Computed values

We ran PBEsol on randomly placed S atoms on Mo sites in Mo (Im-3m) (3.0 per 100 lattice sites) and found that its root mean square deviation (RMSD) of atomic positions from the lattice sites is 0.04 angstrom and its maximum principal strain relative to the perfect crystal at equal volume, in any cell, ±2 percentage points is 0.1 %.